| crystal | symmetry | functional | energy of formation [eV/atom] |
|---|---|---|---|
| MgZnSeS | P3m1 | DFT (r2SCAN) | -1.24 |